Computed values

* Sr2IrSi (space group #62): r2SCAN meta-GGA magnetic moment 0.00 μB per atom
* monoclinic Cu2GeS3: r2SCAN+rVV10 magnetic moment 0.00 μB per atom
* Sc2SiSe4 (space group #227): r2SCAN+rVV10 magnetic moment 0.00 μB per atom
* Li2PtGe2 (space group #71): r2SCAN meta-GGA magnetic moment 0.00 μB per atom
* CaZn2N2 (space group P-3m1): r2SCAN+rVV10 magnetic moment 0.00 μB per atom
* La28Pd11Ga (space group Cm): r2SCAN meta-GGA (remark: the magnetic order is undecided) magnetic moment 0.01 μB per atom
* Sb4Te3Se3 (space group #8): r2SCAN+rVV10 magnetic moment 0.00 μB per atom
* K2BaBr6 (space group #2): r2SCAN+rVV10 magnetic moment 0.00 μB per atom
* LaGeI (space group #164): rev-vdW-DF2 magnetic moment 0.00 μB per atom
* Zr5Ge4 (space group #92): r2SCAN meta-GGA magnetic moment 0.00 μB per atom
* Ba3In4O9 (space group #155): r2SCAN meta-GGA magnetic moment 0.00 μB per atom
* Zn15SnSi8O32 (space group P1): r2SCANh magnetic moment 0.00 μB per atom
* AlSiCN (space group Pmn21): HSE06+D3 magnetic moment 0.00 μB per atom
* LuO2H (space group #166): HSE06 hybrid DFT magnetic moment 0.00 μB per atom
* Zr3TaSe8 (space group #166): r2SCAN meta-GGA (remark: the magnetic order is undecided) magnetic moment 0.00 μB per atom
* Lu8AgGe3O20 (space group #1): r2SCAN meta-GGA (remark: the magnetic order is undecided) magnetic moment 0.00 μB per atom
* LaRh2Sn (space group #194): r2SCAN meta-GGA magnetic moment 0.00 μB per atom
* VS4I (space group #15): r2SCAN meta-GGA magnetic moment 0.00 μB per atom
* ZrNiGa (space group #189): DFT (PBEsol) magnetic moment 0.00 μB per atom
* BaCa7F16 (space group #225): r2SCAN meta-GGA magnetic moment 0.00 μB per atom
* Ca3Pd2P3 (space group #63): r2SCAN meta-GGA magnetic moment 0.00 μB per atom
* Sc4CoAs (space group #62): r2SCAN meta-GGA (remark: the magnetic order is undecided) magnetic moment 0.19 μB per atom
* Na5ICl4 (space group #166): r2SCAN meta-GGA magnetic moment 0.00 μB per atom
* Ta2MoTe6 (space group C2/m): r2SCAN+D4 magnetic moment 0.00 μB per atom